HfZr [P-6m2], +2% biaxial strain in the (0001) plane by rSCAN => computed energy band gap 0.0 eV